First-principles data

| Crystal | Space group | System | Theory | Remark | Result |
|---|---|---|---|---|---|
| gaseous WF6(PMe3) | - | name: hexafluoro(trimethylphosphine)tungsten | ωB97M-V//ωB97X-D3(BJ) | not checked against measurements | vertical ionization energy 10.36 eV; adiabatic ionization energy (the cation is in loosely held pieces) 7.22 eV; vertical electron affinity 1.58 eV; adiabatic electron affinity (the anion is in loosely held pieces) 2.87 eV; anion vertical detachment energy (the anion is in loosely held pieces) 4.01 eV |
| Li2Pd | P6/mmm, no. 191 | - | LAK | not checked against measurements; the lattice has imaginary phonons at 295 K in one or more functionals | ballistic conductance per area (across the (0001) plane) 0.833 ×10¹⁵ S/m²; ballistic conductance per area (across the (10-10) plane) 0.433 ×10¹⁵ S/m²; ballistic conductance per area (across the (11-20) plane) 0.418 ×10¹⁵ S/m²; ballistic conductance per area (across the (10-11) plane) 0.721 ×10¹⁵ S/m²; ballistic conductance per area (mean over all planes) 0.598 ×10¹⁵ S/m² |
| atomic H adsorbed on 4H-SiC(0001), with one OH on each top Si atom | - | coverage 1.02 per nm² | RPBE-D3//r2SCAN+rVV10 | not checked against measurements; an idealized termination | adsorption energy (negative if bound) -0.04 eV; adsorption energy (against half a free H2 molecule) 2.25 eV |
| O-site N at the (11-20) 180° domain boundary in R3c LiNbO3 | - | Y wall, defect charge -1 e, site (0.875, 0.25, 0.625) of the paraelectric rhombohedral parent cell, A_wall = 82 Å² per defect | PBEsol on r2SCAN+rVV10 geometries | not checked against measurements; uncorrected for its images' field, which can attract the wall | barrier for the wall to step through the defect (easier direction) 0.167 eV; barrier for the wall to step through the defect (harder direction) 0.168 eV; highest overall climb for the wall to pass the defect (easier direction) 0.246 eV; highest overall climb for the wall to pass the defect (harder direction) 0.248 eV |